First-principles data

Compound	Space group	Theory	Result
Sn<sub>2</sub>GeO<sub>6</sub>	P4<sub>2</sub>/mnm	r2SCAN	ε<sub>elec</sub> from r2SCAN 4.13
Al<sub>3</sub>CrZr<sub>24</sub>N<sub>32</sub>	Pm-3m	r2SCAN	ΔE<sub>f</sub> -1.79 eV/atom
Pt<sub>3</sub>Si<sub>4</sub>	Pnma	r2SCAN	average volume per atom 15.8 Å^3/atom
(100)-oriented nitrosyl fluoride surface	Pnma	r²SCAN+rVV10	IP 7.42 eV